Computed values

Task: estimate the r2SCAN+rVV10 shifted to the HSE06 gap result for Cs5TcO4Cl2 in Amm2.
Answer: zero-frequency electronic refractive index 1.74, optical permittivity ε_opt 3.03, n(589 nm) 1.78, long-wavelength birefringence 0.029, birefringence Δn at 589 nm 0.036 and Abbe number 16

Task: estimate the r2SCAN+rVV10 shifted to the HSE06 gap result for TlPbTmCl6 in P-31c.
Answer: zero-frequency electronic refractive index 1.86, optical permittivity ε_opt 3.48, n(589 nm) 1.91, long-wavelength birefringence 0.051, birefringence Δn at 589 nm 0.057 and Abbe number 26

Task: estimate the r2SCAN+rVV10 shifted to the HSE06 gap result for C34H30N4S2 in P-1.
Answer: zero-frequency electronic refractive index 2.04, optical permittivity ε_opt 4.15, n(589 nm) 2.41, long-wavelength birefringence 0.662, birefringence Δn at 589 nm 1.422 and photon energy hν at the 1 per micron onset of direct absorption 1.31 eV

Q: What does r2SCAN shifted to the HSE06 gap give for Sr5Al10Si14O48 in P1?
A: The zero-frequency electronic refractive index is 1.55, the optical permittivity ε_opt is 2.40, the n(589 nm) is 1.56, the long-wavelength birefringence is 0.010, the birefringence Δn at 589 nm is 0.010 and the Abbe number is 75.

Q: What does r2SCAN+rVV10 shifted to the HSE06 gap give for K2GeSeS2 in P-1?
A: The zero-frequency electronic refractive index is 2.01, the optical permittivity ε_opt is 4.02, the n(589 nm) is 2.08, the long-wavelength birefringence is 0.157, the birefringence Δn at 589 nm is 0.184 and the Abbe number is 17.

Task: estimate the r2SCAN shifted to the HSE06 gap result for LaGeN2 in C2/c.
Answer: zero-frequency electronic refractive index 2.63, optical permittivity ε_opt 6.90, n(589 nm) 2.87, long-wavelength birefringence 0.149, birefringence Δn at 589 nm 0.238 and photon energy hν at the 1 per micron onset of direct absorption 2.27 eV

Task: estimate the r2SCAN shifted to the HSE06 gap result for Tl4AcNp3O12 in Im-3m.
Answer: zero-frequency electronic refractive index 2.22, optical permittivity ε_opt 4.93, n(589 nm) 2.30, Abbe number 17, photon energy hν at the 1 per micron onset of direct absorption 2.87 eV and theoretical E_onset − E_g 0.10 eV

Q: What does r2SCAN+rVV10 shifted to the HSE06 gap give for K2HBr in Pnma?
A: The zero-frequency electronic refractive index is 1.60, the optical permittivity ε_opt is 2.54, the n(589 nm) is 1.62, the long-wavelength birefringence is 0.007, the birefringence Δn at 589 nm is 0.009 and the Abbe number is 29.

Q: What does r2SCAN+U+rVV10 shifted to the HSE06 gap give for RbNiRhBr6 in P312?
A: The zero-frequency electronic refractive index is 2.01, the optical permittivity ε_opt is 4.04, the n(589 nm) is 2.12, the long-wavelength birefringence is 0.096, the birefringence Δn at 589 nm is 0.140 and the Abbe number is 10.

Task: estimate the r2SCAN shifted to the HSE06 gap result for Sr2CaMoO6 in Fm-3m.
Answer: zero-frequency electronic refractive index 2.10, optical permittivity ε_opt 4.42, n(589 nm) 2.18, Abbe number 17, photon energy hν at the 1 per micron onset of direct absorption 3.83 eV and theoretical E_onset − E_g 0.41 eV

Task: estimate the r2SCAN+rVV10 shifted to the HSE06 gap result for BiAsSe3 in P21/m.
Answer: zero-frequency electronic refractive index 3.75, optical permittivity ε_opt 14.0, n(589 nm) 4.41, long-wavelength birefringence 0.914, birefringence Δn at 589 nm 1.152 and photon energy hν at the 1 per micron onset of direct absorption 1.20 eV

Task: estimate the r2SCAN+U shifted to the HSE06 gap result for Mg4FeO5 in P-1.
Answer: zero-frequency electronic refractive index 1.79, optical permittivity ε_opt 3.21, n(589 nm) 1.82, long-wavelength birefringence 0.010, birefringence Δn at 589 nm 0.012 and Abbe number 46

Task: estimate the r2SCAN shifted to the HSE06 gap result for Ca2AgFeO3Se in P4/nmm.
Answer: zero-frequency electronic refractive index 2.43, optical permittivity ε_opt 5.89, n(589 nm) 2.65, long-wavelength birefringence 0.057, birefringence Δn at 589 nm 0.008 and photon energy hν at the 1 per micron onset of direct absorption 2.44 eV

Q: What does r2SCAN+rVV10 shifted to the HSE06 gap give for C7H14AgF3O3S4Si in P21?
A: The zero-frequency electronic refractive index is 1.71, the optical permittivity ε_opt is 2.93, the n(589 nm) is 1.74, the long-wavelength birefringence is 0.039, the birefringence Δn at 589 nm is 0.043 and the Abbe number is 40.

Task: estimate the r2SCAN+rVV10 shifted to the HSE06 gap result for MgSn5Te6 in C2/m.
Answer: zero-frequency electronic refractive index 5.76, optical permittivity ε_opt 33.2, n(589 nm) 4.20, long-wavelength birefringence 0.116, birefringence Δn at 589 nm 0.917 and photon energy hν at the 1 per micron onset of direct absorption 0.79 eV

Task: estimate the r2SCAN shifted to the HSE06 gap result for Na3Gd(CO3)3 in Ama2.
Answer: zero-frequency electronic refractive index 1.57, optical permittivity ε_opt 2.47, n(589 nm) 1.58, long-wavelength birefringence 0.053, birefringence Δn at 589 nm 0.055 and Abbe number 72